[r2SCAN+rVV10] ZrHSe (space group P6̄m2): B_0 = 122 GPa
[r2SCAN+D4] ScSbTe₃ (space group Pnma): B_0 = 25 GPa